Calculated properties

Formula	Symmetry	Case	Functional	Remark	Result
F-terminated Si(100)-(2×1) (one F per dimer atom)	-	etch step (*Si)2(*SiF)SiF → the surface without it + SiF2(g) (SiF2 leaving, with its neighbour's F; biaxially strained by -2%), 1.14 nm² cell	r²SCAN+rVV10	this method missed its lab check on barriers; for the first to leave a perfect terrace; the products lie above the transition state; the saddle covers only part of the step	E_a 2.07 eV; overall barrier height (greatest energy of any state above any preceding one, desorption steps included) 4.51 eV
amorphous Al2O3 between Mo(110) electrodes with 6.2 more O per nm²	-	O atom (bonded to 4 Al at 1.84 to 2.08 Å; 2.5 Å from the defect's centre; 4.4 Å into the amorphous Al2O3 from the electrode's outer plane) at an O vacancy (3.7 Å into the amorphous Al2O3 from the electrode's outer plane) in a stack	PBEsol ΔSCF on r²SCAN geometries	atoms' shifts narrowly missed their lab check; one small model of the interface; the stack has a lower, rebuilt form; the oxide's binding energies are probably too high	Fermi-level-referenced O 1s binding energy (calibrated with one measured line) 533.12 eV
β-Si3N4(0001) (6.0 NH2/nm², 6.0 NH/nm²)	-	C atom (in C13H17HfO; bonded to 3 C and Hf; one of 2 alike) of the adsorbed product of the step N-H* + Hf(MeCp)2Me(OMe) → N-Hf(MeCp)2(OMe)* + CH4, coverage 0.67 per nm²	r²SCAN ΔSCF on r²SCAN+rVV10 geometries	not checked against measurements; the product may have lower forms	initial-state part of the C 1s shift (relative to C bonded to 3 C and Hf in gaseous Hf(MeCp)2Me(OMe)) -0.10 eV
amorphous 3:2:1 indium-gallium-zinc oxide	-	O atom (bonded to 2 In and 2 Ga at 1.89 to 2.31 Å), defect-free, quenched sample 6	HSE06 on r²SCAN geometries	such values missed their lab check; a learned potential made the glass	C_Q (e²qQ/h) of ¹⁷O 2.46 MHz
single Nb atom on freestanding pristine monolayer 1T-SnS2	-	-	r²SCAN+rVV10	not checked against measurements; may not be converged; assumes that the spin changes freely; a lower state that displaces an atom of the sheet isn't counted	energy barrier for passing through the monolayer from its lowest-energy site 1.88 eV
4H-SiC	-	point defect Rh(C), 4H polytype, quasi-cubic (k) C site, charge -1, Rh relaxed off the site, no free-carrier scattering, 1e20 defects/cm³	r²SCAN + T-matrix and Boltzmann transport	this method missed its lab check on dopants that give free carriers; the defect's scattering is probably a little low	phonon thermal conductivity normal to the c-axis at 300 K 148 W/m·K; phonon thermal conductivity parallel to the c-axis at T = 300 K 132 W/m·K
monoclinic HfO2	-	Ti(Hf)-Zr(Hf) associate, charge -1, spin 1/2, about C1 symmetry, nucleus: Ti with 7 O at 2.03 to 2.32 Å, part of the defect and with the most spin	r²SCAN on HSE06 geometries	transition-metal guests' couplings missed their lab check; the orbital term is left out, and may be large; in a test radical the isotropic part was over 25% off the all-electron value	⁴⁷Ti anisotropic hyperfine coupling b (A∥ = a + 2b) 15.9 MHz
α-Al2O3	R-3c, no. 167	C(Al)-Y(Al) associate, in its lowest form at each charge	DD-r²SCAN	the supercell may bias an open shell's anisotropy; not checked against measurements	lowest principal elastic dipole moment at charge 0 (positive sign: defect expands the lattice) 14.9 eV; P_2 (q = 0), elastic dipole tensor eigenvalue with P_1 ≤ P_2 ≤ P_3 (positive for expansion) 22.6 eV; elastic dipole tensor, max. principal value (q = 0, > 0 for expansion) 31.1 eV
cubic Cu	Fm-3m, no. 225	cleavage fracture on a (111) plane decorated with Mn_Cu substitutional defects, 6.03 Mn per nm² or 1 per 3 primitive cells of the plane, neutral cell, cut between atomic planes 2.06 Å apart	DFT-r2SCAN	-	rigid-body separation energy E_sep at a crack opening of 0.25 Å 0.277 J m⁻²; rigid-body separation energy E_sep at a crack opening of 0.45 Å 0.689 J m⁻²; rigid-body separation energy E_sep at a crack opening of 0.49 Å 0.776 J m⁻²; rigid-body separation energy E_sep at a crack opening of 0.65 Å 1.123 J m⁻²; rigid-body separation energy E_sep at a crack opening of 0.9 Å 1.610 J m⁻²; rigid-body separation energy E_sep at a crack opening of 1.4 Å 2.309 J m⁻²
Ag-substituted polar orthorhombic Hf0.5Zr0.5O2 with Ag on 6.25% of cation sites and 4.69% of the O sites vacant to compensate it	-	stress-free, one quasi-random Hf15Zr15Ag2O61 cell, single domain, axis 1 the long one and 3 along the polarization as counted from fluorite	DFT (LDA)	not checked against measurements	stiffness coefficient C44 59 GPa; stiffness coefficient C55 69 GPa; stiffness coefficient C66 91 GPa
amorphous InGaZnO4 quenched at 3 K/ps	-	O atom (bonded to 2 In, 1 Ga and 1 Zn; 2.97 Å from the defect) at interstitial H (charge -1; as a hydroxyl; nearest metals Zn at 2.5 Å, In at 2.6 Å, In at 2.7 Å, In at 2.7 Å and In at 2.7 Å)	DFT-r2SCAN	not checked against measurements; a learned potential made the glass; metals trap two of the electrons, and in HSE06 such forms are almost never as stable as charge +1; includes a lasting rearrangement of the glass; without the cell's charged background, about 0.2 eV higher per unit of positive charge; with the core hole its sign may differ	ΔE_B(O 1s, initial state) with respect to the pristine-film O average 0.21 eV; initial-state ΔBE(O 1s) vs. the same atom without the defect 0.12 eV
cubic ordered Ga0.25Al0.75P	P-43m, no. 215	point defect Cu(Ga), an ordered alloy	G₀W₀@r²SCAN + r²SCAN relaxation energies	less sure for a partly filled d or f shell; not converged with the cell's size; not checked against measurements	(-2/-1) charge transition level above the VBM 1.43 eV
amorphous Ga-Zn oxide (Ga:Zn = 1:2)	-	Zn atom (bonded to 4 O; 3.23 Å from the defect) at an O vacancy (charge +2; the missing O was bonded to 1 Ga and 2 Zn; nearest metals Zn at 2.0 Å, Ga at 2.0 Å, Zn at 2.2 Å, Ga at 3.2 Å and Zn at 3.2 Å)	DFT-r2SCAN	not checked against measurements; a learned potential made the glass; includes a lasting rearrangement of the glass; without the cell's charged background, about 0.2 eV higher per unit of positive charge; with the core hole its sign may differ	ΔE_B(Zn 1s, initial state) with respect to the pristine-film Zn average -0.58 eV; initial-state ΔBE(Zn 1s) vs. the same atom without the defect -0.13 eV
cubic BaSnO3	Pm-3m, no. 221	(100) face, cubic perovskite structure, 16.5 Å slab, relaxed in the 1×1 cell, cut between atomic planes 2.07 Å apart, with Ba and O outermost on one side and Sn and O on the other, on the side cut with Sn and O outermost, for the Sn atom 0.01 Å below the outermost atom	DFT-r2SCAN	may depend on the slab's thickness	outward relaxation relative to the bulk-terminated position -0.05 Å; displacement parallel to the surface from the ideal bulk site 0.00 Å; Bader effective charge Q 2.45 e; nearest Sn–O separation 2.023 Å
ZrSi2	Cmcm	Mg migration by the vacancy mechanism, on Si's site, paired with a vacancy of Si, axes c < a < b	optB86b-vdW on r²SCAN geometries	not checked against measurements; activation energies built on it missed their lab check	energy barrier for migration parallel to [001] 1.02 eV; upper bound on E_m for in-plane migration in (010) 1.04 eV; upper limit on the migration energy for diffusion in all three dimensions 2.06 eV; energy of the highest solute–vacancy exchange transition state above the lowest-energy solute–vacancy pair 0.34 eV
bare Au(111)	-	ordered monolayer of the amine C4H11N (R-NH2 → RNH2*, R = butyl), 3.92 molecules per nm², 2 per cell	BEEF-vdW on rev-vdW-DF2 geometries	not checked against measurements; without the herringbone reconstruction	work function of the unfunctionalized surface 5.39 eV
SiH3 adsorbed on Si-terminated Mo3Si(110) precovered with 5.9 O per nm²	-	1.35 nm² cell	rev-vdW-DF2	-	net Bader charge of the adsorbate -0.27 e; change in work function due to adsorption -0.20 eV; highest harmonic wavenumber of the adsorbate 2203 cm-1
fluorinated monoclinic ZrO2(-111), with 18.0 F per nm²	-	reaction Zr* + 4 F* + NH3(g) → Zr vacancy + ZrF4(NH3)(g) at a top Zr atom (originally bonded to 6 F; already out on the surface, 6.4 Å from its lattice site), in a rebuilt form of the surface, 1.33 nm² cell	r²SCAN+rVV10	not checked against measurements; the surface has many rebuilt forms, and lower ones may exist; the surface is metastable, as it has a lower form	energy of the overall reaction per atom removed 1.47 eV
amorphous 2:3:1 indium-gallium-zinc oxide	-	Ga atom (bonded to 5 O; to 4 O without the defect; 2.50 Å from the defect) at interstitial H (charge +1; as a hydroxyl; nearest metals Ga at 2.3 Å, Ga at 2.5 Å, Ga at 2.5 Å, Ga at 2.9 Å and Zn at 3.0 Å)	DFT-r2SCAN	such values missed their lab check; a learned potential made the glass; includes a lasting rearrangement of the glass	⁷¹Ga quadrupolar coupling constant C_Q -5.4 MHz; electric-field-gradient (EFG) asymmetry η 0.86
amorphous indium gallium oxide with an atomic In:Ga ratio of 1:5	-	Ga atom (bonded to 6 O; to 5 O without the defect; 2.57 Å from the defect) at interstitial H (charge -1; as a hydroxyl; nearest metals Ga at 2.6 Å, In at 2.7 Å, Ga at 2.8 Å, Ga at 3.1 Å and Ga at 3.2 Å)	DFT-r2SCAN	such values missed their lab check; a learned potential made the glass; metals trap two of the electrons, and in HSE06 such forms are almost never as stable as charge +1; includes a lasting rearrangement of the glass	⁷¹Ga quadrupolar coupling constant C_Q 4.0 MHz; electric-field-gradient (EFG) asymmetry η 0.73
amorphous indium gallium oxide with an atomic In:Ga ratio of 1:2	-	In atom (bonded to 5 O; 2.58 Å from the defect) at interstitial H (charge +1; as a hydroxyl; nearest metals Ga at 2.5 Å, In at 2.6 Å, Ga at 2.6 Å, In at 2.7 Å and In at 2.9 Å)	HSE06 on r²SCAN geometries	such values missed their lab check, which had only other elements; a learned potential made the glass	QCC C_Q for In-115 231 MHz
hexagonal ZrB2	P6/mmm, no. 191	point defect Ca(Zr)	DFT-r2SCAN	not checked against measurements; may not be converged with the cell's size	defect formation energy of dissolved Ca, chemical potentials fixed by bulk Ca and bulk Zr 2.56 eV
clean In0.5Ga0.5As(110) surface	-	etch step CHF3(g) → CHF2 (on 1 As) + F (on 1 Ga) (CHF3 breaking its C-F bond), 1.46 nm² cell	transition-state theory on rev-vdW-DF2//r²SCAN+rVV10	not checked against measurements; the alloy is an ordered stand-in	log₁₀[r(1 Torr, 25 °C)/s⁻¹] for reaction from the gas phase (r per free site) -14.3; log₁₀[r(1 Torr, 250 °C)/s⁻¹] for reaction from the gas phase (r per free site) -7.4; log₁₀[r(1 Torr, 600 °C)/s⁻¹] for reaction from the gas phase (r per free site) -3.5; decadic logarithm of the barrier-crossing rate constant in s⁻¹ from the adsorbed state at 25 °C -7.1; decadic logarithm of the barrier-crossing rate constant in s⁻¹ from the adsorbed state at 250 °C 1.0
cubic SrTiO3 (Pm-3m) doped with F on 1.23% of the O sites (6.2×10²⁰ cm⁻³)	-	periodic array of neutral dopants, at the undoped r2SCAN lattice, no spin-orbit coupling	LAK on r²SCAN geometries	not checked against measurements; forms that distort the whole host were lower	rms electron–defect scattering matrix element of the dopant multiplied by supercell volume Ω, for q = 0.54 Å⁻¹ at 0.04 eV from the conduction band edge 6 eV Å³
sellaite (MgF2)	-	point defect Au(i)	r²SCAN with HSE06 band edges	a lower state may be missing; spin-orbit coupling matters here, and is left out; less sure for a partly filled d or f shell; the host's gap may be too narrow	(-1/+1) charge transition level above the VBM 5.77 eV; (-1/+1) charge transition level below the CBM 3.70 eV
Zn-substituted polar orthorhombic ZrO2 with Zn on 3.12% of cation sites and 1.56% of the O sites vacant to compensate it	-	clamped to the polar phase's (111) plane at +2% biaxial strain, in its own lowest orientation, one quasi-random Zr31ZnO63 cell	r²SCAN+rVV10	-	volume/cation 34.70 Å³; σ_∥ (mean in-plane stress, tensile positive) 6.2 GPa
hexagonal TaN	P-6m2, no. 187	osmium impurity atoms dissolved, rich limits set by the pure elements or spontaneous vacancies, ignoring other compounds	optB86b-vdW on r²SCAN geometries	the same calculation in r2SCAN missed its lab check; may not be converged with the cell's size; this route is in doubt	equilibrium activation energy Q for diffusion via N vacancies in the Ta-rich limit, measured from its lowest-energy site 8.31 eV; activation energy for N-vacancy-mediated diffusion at equilibrium under N-rich conditions, referenced to the most stable site 16.32 eV
an O vacancy with added H near the interface of amorphous ZrO2 on amorphous Al2O3	-	1.8 Å into the amorphous ZrO2 from interface 1	DFT-r2SCAN	one site in one model; a lower structure may be missing; the passivant doesn't stay bonded at the defect; its depth differs with its charge; not checked against measurements	passivation energy with respect to molecular H2 for E_F at midgap of amorphous ZrO2 (exothermic < 0) 0.27 eV
Si–N bond-breaking reaction between H2F3⁻ and a cluster mimicking silicon nitride (Si(NHSiH3)2(NH2)-NHSiH3) under aqueous conditions	-	3 further explicit waters, etchant at 1 mol/L, associative path	B3LYP-D4/C-PCM	this method missed its lab check; probably overstates the barrier, as another protonated group would leave first; ωB97M-V's Si-N barriers are far below those from measured etch rates	ΔG(lower → upper point) at T = 25 °C using the barrier-determining pair from ωB97M-V 29.0 kJ mol⁻¹
hexagonal wurtzite ZnO(0001) surface hydroxylated with 5.6 bridge-bonded OH per nm²	-	reaction O-H* + In(acac)3 → O-In(acac)2* + Hacac (first ligand exchange), 1.08 nm² cell	r²SCAN+rVV10	the polar slab has an unscreened field	zero-point energy correction to the reaction energy from the separated reactants to the separated products 0.02 eV
isolated Hf adatom on Rh(100)	-	-	r²SCAN+rVV10	the program warned about an electronic state	energy change on exchange with a top-layer atom -0.350 eV
nitrogen dangling bond with two Si neighbours and one Ga neighbour plus an added H atom, near the interface of Si3N4 grown on the polar faces of GaN	-	1.3 Å into the amorphous Si3N4 from interface 1, the Ga face, (0001), of GaN against Si3N4	DFT-r2SCAN	one site in one model; shallow levels aren't counted; a lower structure may be missing; a form with H as a separate proton is probably lower	equilibrium defect charge state across the full band gap of GaN 0.00 e